- Ca5In2As6 in Pbam: HSE06 calculated minimum direct energy gap 0.93 eV, calculated E_gap with SO coupling 0.91 eV